| Formula | Space group | Case | Functional | Remark | Result | measured |
|---|---|---|---|---|---|---|
| AuLaO2 | No. 58 | +1.5% biaxial strain in the (010) plane, other dimensions held | hybrid DFT (HSE06) | - | calculated electronic band gap 3.47 eV | - |
| GaZn2Au | No. 123 | - | PET-OMAD-S (machine-learned potential) | - | volume 15.5 A^3/atom | - |
| Rh12V3Ti | No. 229 | - | PET-MAD-S 1.6 (machine-learned potential) | - | lowest zone-centre optic mode frequency (negative when imaginary) 98.60 1/cm | - |
| Pb5SnS5Se | Pm | - | DFT-PBEsol | - | enthalpy of formation -0.53 eV/atom | - |
| stannite-type CdCu2GeTe4 | - | - | DFT (r2SCAN) | - | a-axis lattice constant 6.183 angstrom; unit cell dimension c 11.99 angstrom; volumetric mass density 5.959 g/cc; mean nearest-neighbour (NN) spacing 2.613 angstrom; shortest Cu–neighbor distance in the first coordination shell 2.571 angstrom; distance from copper to the furthest atom in its first coordination sphere 2.571 angstrom | a = 6.121, c = 11.913 Å (stannite, 300 K), density = 6.12 g/cm³ (stannite, 300 K, X-ray) |
| RaHg2P2 | P-3m1 | - | PET-MAD-S 1.6 (machine-learned potential) | - | volume 27.4 A^3/atom | - |
| CdPb2SeTe2 | No. 139 | - | DFT-PBEsol | - | volume 30.3 A^3/atom | - |
| Co3Cu2Ni | C2/m | - | SOGGA11 | - | calculated electronic band gap 0.00 eV | - |
| MnSe5F | No. 1 | - | hybrid DFT (HSE06) | - | total magnetic moment per atom 0.71 μB per atom | - |
| stannite CdCu2GeSe4 | - | - | BLYP | doubtful: it includes the strain energy of another functional's geometry | enthalpy of formation -0.34 eV/atom | - |
| Pb3SSe2 | C2/c | - | DFT (r2SCAN) | doubtful | hole effective mass (harmonic mean over directions) 0.142 m_e | - |
| Co7Mo6 | No. 166 | - | DFT (r2SCAN) | - | total magnetic moment per atom 0.88 μB per atom | - |